Calculated properties

We ran r²SCAN+U on Ca4CrTiV2O12 (P-1) and found that its magnetic moment is 0.00 μB/atom. We ran HSE06+D3, of the electrons alone, at long wavelengths on scandium antimonide (ScSb) (F-43m, No. 216) and found that its birefringence is 0.000 and its refractive index is 2.798.